Simulation summary

0.25 ML O(hcp)/Ru(0001)-(2×2), adsorbed product of the step RuCp2 → C10H9Ru* + H* (RuCp2 dissociates at a C-H bond of a ring), adsorption density 0.99 nm⁻² by r2SCAN on r2SCAN+rVV10 geometries (remark: the product may have lower forms) -> work function of the adsorbate-covered surface 3.98 eV
0.5 ML O(3-fold hollow)/Mo(110)-(2×1), intact adsorbed CF3COOH, adsorption density 0.89 nm⁻² by r2SCAN on r2SCAN+rVV10 geometries (remark: at best metastable, as a reacted form is lower) -> work function of the adsorbate-covered surface 4.91 eV
Ir(111)-(2×2)-O (θ = 1/4, fcc sites), reacted SiHCl3 (split into Cl2Si (on Ir and O), H (on O) and Cl (on Ir)), adsorption density 0.98 nm⁻² by r2SCAN on r2SCAN+rVV10 geometries (remark: other products may be lower) -> work function of the adsorbate-covered surface 5.67 eV